DFT results

When Ga on Si's site next to interstitial H in 4H-SiC (space group P63mc) (on the quasi-cubic site of Si, net spin 1 μB at charge -1 and 0 μB at charge -2) is calculated with DD-r²SCAN (remark: one charge is never the lowest (negative U); the pair isn't bound at some charges; such values missed their lab check), the reorganisation energy λ for q = -1, starting at the q = -2 equilibrium geometry is 0.68 eV, the Huang–Rhys factor in charge state -1, starting from the geometry of charge state -2 is 10, the effective phonon energy ħΩ in charge state -1, along the -1/-2 configuration coordinate is 63 meV, the reorganisation energy λ for q = -2, starting at the q = -1 equilibrium geometry is 0.82 eV, the Huang–Rhys factor in charge state -2, starting from the geometry of charge state -1 is 11 and the effective phonon energy ħΩ in charge state -2, along the -1/-2 configuration coordinate is 73 meV. We ran DD-r²SCAN on nickel substituting for yttrium (NiY) in cubic yttrium(III) oxide (6-fold O-coordinated Y site, mean distance 2.28 Å, total magnetic moment 1 μB for q = -2 and 0 μB for q = -3, metastable configuration for q = -2) (remark: it has rearranged away from the named sites; a lower electronic state was found; such values missed their lab check) and found that its reorganisation energy λ for q = -2, starting at the q = -3 equilibrium geometry is 1.19 eV, its Huang–Rhys factor in charge state -2, starting from the geometry of charge state -3 is 48, its effective phonon energy ħΩ in charge state -2, along the -2/-3 configuration coordinate is 20 meV, its reorganisation energy λ for q = -3, starting at the q = -2 equilibrium geometry is 1.39 eV, its Huang–Rhys factor in charge state -3, starting from the geometry of charge state -2 is 44 and its effective phonon energy ħΩ in charge state -3, along the -2/-3 configuration coordinate is 28 meV. We ran DD-r²SCAN on the hydrogen–titanium complex (H<sub>i</sub>–Ti<sub>Hf</sub>) in monoclinic hafnium dioxide (space group P2<sub>1</sub>/c) (total magnetization (μB): 1 for q = -2, 2 for q = -3) (remark: the pair isn't bound at some charges; such values missed their lab check) and found that its reorganisation energy λ for q = -2, starting at the q = -3 equilibrium geometry is 1.05 eV, its Huang–Rhys factor in charge state -2, starting from the geometry of charge state -3 is 18, its effective phonon energy ħΩ in charge state -2, along the -2/-3 configuration coordinate is 51 meV, its reorganisation energy λ for q = -3, starting at the q = -2 equilibrium geometry is 1.00 eV, its Huang–Rhys factor in charge state -3, starting from the geometry of charge state -2 is 19 and its effective phonon energy ħΩ in charge state -3, along the -2/-3 configuration coordinate is 46 meV. We ran HISS on the vacancy–silicon complex (VO–SiHf) in HfZrO<sub>4</sub> (hafnium zirconate) (space group Pc) (2Hf+1Zr-coordinated O site (mean 2.11 Å), net spin polarization 1 μB in the +1 charge state and 0 μB in the 0 charge state, +1 state taken in its metastable configuration) (remark: it has rearranged away from the named sites; one charge is never the lowest (negative U); such values missed their lab check) and found that its reorganisation energy λ for q = +1, starting at the q = 0 equilibrium geometry is 1.55 eV, its Huang–Rhys factor in charge state +1, starting from the geometry of charge state 0 is 47, its effective phonon energy ħΩ in charge state +1, along the +1/0 configuration coordinate is 29 meV, its reorganisation energy λ for q = 0, starting at the q = +1 equilibrium geometry is 1.62 eV, its Huang–Rhys factor in charge state 0, starting from the geometry of charge state +1 is 43 and its effective phonon energy ħΩ in charge state 0, along the +1/0 configuration coordinate is 34 meV. We ran DD-r²SCAN on the antimony–arsenic complex (SbSi–AsSi) in c-elemental silicon (total magnetization (μB): 0 for q = +2, 1 for q = +1) (remark: the pair isn't bound at some charges; such values missed their lab check) and found that its reorganisation energy λ for q = +2, starting at the q = +1 equilibrium geometry is 0.11 eV, its Huang–Rhys factor in charge state +2, starting from the geometry of charge state +1 is 4.4, its effective phonon energy ħΩ in charge state +2, along the +2/+1 configuration coordinate is 25 meV, its reorganisation energy λ for q = +1, starting at the q = +2 equilibrium geometry is 0.06 eV, its Huang–Rhys factor in charge state +1, starting from the geometry of charge state +2 is 3.3 and its effective phonon energy ħΩ in charge state +1, along the +2/+1 configuration coordinate is 18 meV. We ran DD-r²SCAN on Mn on C's site in diamond (C) (net spin 1 μB at charge 0 and 0 μB at charge -1) (remark: such values missed their lab check) and found that its reorganisation energy λ for q = 0, starting at the q = -1 equilibrium geometry is 0.03 eV, its Huang–Rhys factor in charge state 0, starting from the geometry of charge state -1 is 0.34, its effective phonon energy ħΩ in charge state 0, along the 0/-1 configuration coordinate is 96 meV, its reorganisation energy λ for q = -1, starting at the q = 0 equilibrium geometry is 0.03 eV, its Huang–Rhys factor in charge state -1, starting from the geometry of charge state 0 is 0.34 and its effective phonon energy ħΩ in charge state -1, along the 0/-1 configuration coordinate is 97 meV. When a missing titanium atom (VTi) in anatase titania (space group I4<sub>1</sub>/amd) (N↑ − N↓ equivalent to 1 μB at q = -1 and 0 μB at q = -2, higher-lying local minimum at q = -1) is calculated with HSE06 (remark: one charge is never the lowest (negative U); such values missed their lab check), the reorganisation energy λ for q = -1, starting at the q = -2 equilibrium geometry is 1.67 eV, the Huang–Rhys factor in charge state -1, starting from the geometry of charge state -2 is 53, the effective phonon energy ħΩ in charge state -1, along the -1/-2 configuration coordinate is 28 meV, the reorganisation energy λ for q = -2, starting at the q = -1 equilibrium geometry is 1.93 eV, the Huang–Rhys factor in charge state -2, starting from the geometry of charge state -1 is 36 and the effective phonon energy ħΩ in charge state -2, along the -1/-2 configuration coordinate is 50 meV. When the germanium–carbon complex (GeSi–CSi) in β-trisilicon tetranitride (N↑ − N↓ equivalent to 0 μB at q = -2 and 1 μB at q = -3, higher-lying local minimum at q = -2) is calculated with DD-r²SCAN (remark: one charge is never the lowest (negative U); from an extrapolated curve; such values missed their lab check), the reorganisation energy λ for q = -3, starting at the q = -2 equilibrium geometry is 3.34 eV.